DFT results

In2GaAsSb2 (P3m1), at 6 gigapascals; PBE; mean atomic volume 28.8 A^3/atom
MoReSe4 (P-6m2), at 2 gigapascals; PBE+D3(BJ); mean atomic volume 18.7 A^3/atom